{"formula": "thallium indium phosphide TlInP2", "sg": "R3m", "case": "+2% biaxial strain parallel to (11-20)", "xc": "MACE-MPA-0+D3(BJ) (machine-learned potential)", "wavenumber of the lowest-lying optical phonon at the Brillouin zone centre (negative if imaginary) [1/cm]": 44.45}
{"formula": "CdZnS2", "sg": "R3m", "xc": "Stillinger-Weber (force field)", "wavenumber of the lowest-lying optical phonon at the Brillouin zone centre (negative if imaginary) [1/cm]": 98.46}
{"formula": "TlLaAsCl", "sg": "R3m", "xc": "PET-OMAD-S (machine-learned potential)", "wavenumber of the lowest-lying optical phonon at the Brillouin zone centre (negative if imaginary) [1/cm]": 53.88}
{"formula": "Sr2NbTiO6", "sg": "I4/m", "xc": "PBEsol", "wavenumber of the lowest-lying optical phonon at the Brillouin zone centre (negative if imaginary) [1/cm]": 21.81}
{"formula": "CuPt-ordered GaP0.5As0.5", "sg": "R3m", "case": "+2% biaxial strain parallel to (0001)", "xc": "MACE-MPA-0 (machine-learned potential)", "wavenumber of the lowest-lying optical phonon at the Brillouin zone centre (negative if imaginary) [1/cm]": 74.19}
{"formula": "ordered Hf0.5Ti0.5O2", "sg": "P-42_1m", "case": "cell parameters taken from HfSnO4", "measured": "Hf0.5Ti0.5O2 (orthorhombic, Pbcn): refractive index 2.2 (film, at 550 nm, annealed, XPS Hf:Ti 0.38:0.62)", "xc": "PBEsol", "wavenumber of the lowest-lying optical phonon at the Brillouin zone centre (negative if imaginary) [1/cm]": -134.6, "ε∞ (isotropic average)": 6.018, "polarization-averaged long-wavelength refractive index": 2.453, "ne − no": 0.137}
{"formula": "ordered Sn0.5Si0.5C", "sg": "P6_3mc", "case": "-1.6% biaxial strain parallel to (0001)", "xc": "PBE", "wavenumber of the lowest-lying optical phonon at the Brillouin zone centre (negative if imaginary) [1/cm]": 81.61}
{"formula": "cubic Mg2Sn", "xc": "PBE+D3(BJ)", "wavenumber of the lowest-lying optical phonon at the Brillouin zone centre (negative if imaginary) [1/cm]": 198.0}
{"formula": "ordered InGa0.5Al0.5O3", "sg": "Cm", "xc": "MACE-MPA-0+D3(BJ) (machine-learned potential)", "wavenumber of the lowest-lying optical phonon at the Brillouin zone centre (negative if imaginary) [1/cm]": 30.54}
{"formula": "barium hydride BaH2", "sg": "Fm-3m", "xc": "PBEsol", "wavenumber of the lowest-lying optical phonon at the Brillouin zone centre (negative if imaginary) [1/cm]": 539.6, "ε∞ (isotropic average)": 3.999}
{"formula": "CdI2-type HfSe2", "case": "-0.8% biaxial strain parallel to (0001)", "xc": "PET-OMAD-S+D3(BJ) (machine-learned potential)", "wavenumber of the lowest-lying optical phonon at the Brillouin zone centre (negative if imaginary) [1/cm]": 107.0}
{"formula": "SrTiZn6Ge3", "sg": "P-6", "xc": "PET-MAD-S 1.6 (machine-learned potential)", "wavenumber of the lowest-lying optical phonon at the Brillouin zone centre (negative if imaginary) [1/cm]": 46.31}
{"formula": "CeOS", "sg": "F-43m", "xc": "PBE", "wavenumber of the lowest-lying optical phonon at the Brillouin zone centre (negative if imaginary) [1/cm]": 116.0}
{"formula": "HfSiZr2O8", "sg": "I-42m", "xc": "MACE-MPA-0 (machine-learned potential)", "wavenumber of the lowest-lying optical phonon at the Brillouin zone centre (negative if imaginary) [1/cm]": 112.9}
{"formula": "Cu2AuAg", "sg": "Pmm2", "xc": "SevenNet-0 (machine-learned potential)", "wavenumber of the lowest-lying optical phonon at the Brillouin zone centre (negative if imaginary) [1/cm]": 56.37}
{"formula": "ordered Mg0.25Zn0.75O", "sg": "I-42m", "case": "+1.5% biaxial strain parallel to (100)", "xc": "PET-OMat-S+D3(BJ) (machine-learned potential)", "wavenumber of the lowest-lying optical phonon at the Brillouin zone centre (negative if imaginary) [1/cm]": 132.5}
{"formula": "Ti-W-Co compound Ti3WCo8", "sg": "R3m", "xc": "PET-OMat-S (machine-learned potential)", "wavenumber of the lowest-lying optical phonon at the Brillouin zone centre (negative if imaginary) [1/cm]": -66.26}
{"formula": "tin oxide SnO2", "sg": "P4_2/nmc", "xc": "PBEsol", "wavenumber of the lowest-lying optical phonon at the Brillouin zone centre (negative if imaginary) [1/cm]": -30.48}
{"formula": "ordered Ta0.5Nb0.5P", "sg": "P-6m2", "xc": "PBEsol", "wavenumber of the lowest-lying optical phonon at the Brillouin zone centre (negative if imaginary) [1/cm]": 189.1}
{"formula": "cadmium mercury telluride Cd2HgTe3", "sg": "I-4m2", "case": "-0.8% biaxial strain parallel to (001)", "xc": "r2SCAN", "wavenumber of the lowest-lying optical phonon at the Brillouin zone centre (negative if imaginary) [1/cm]": 23.49}
{"formula": "cubic SrF2", "sg": "Fm-3m", "measured": "electronic permittivity 2.07 (fluorite, 80 K)", "xc": "r2SCAN", "wavenumber of the lowest-lying optical phonon at the Brillouin zone centre (negative if imaginary) [1/cm]": 221.7, "ε∞ (isotropic average)": 2.159}
{"formula": "Mg3CuO4", "sg": "P2/m", "xc": "SevenNet-0 (machine-learned potential)", "wavenumber of the lowest-lying optical phonon at the Brillouin zone centre (negative if imaginary) [1/cm]": -191.2}
{"formula": "ZnSc2S2Se2", "sg": "Cmm2", "xc": "LDA", "wavenumber of the lowest-lying optical phonon at the Brillouin zone centre (negative if imaginary) [1/cm]": 35.48}
{"formula": "ordered Si0.5Ge0.5", "sg": "Imm2", "case": "-0.75% biaxial strain parallel to (100)", "xc": "PBEsol", "wavenumber of the lowest-lying optical phonon at the Brillouin zone centre (negative if imaginary) [1/cm]": 94.88}